First-principles data

crystal  case  theory  remark  mixing energy relative to isostructural Hf4Se4Te3S and Zr4Se4Te3S sheets [meV per atom]
Zr2Hf2Se4Te3S  nanosheet  PET-OMAD-S (machine-learned potential)  doubtful: the cell and its end members may not have kept one structure  -0.588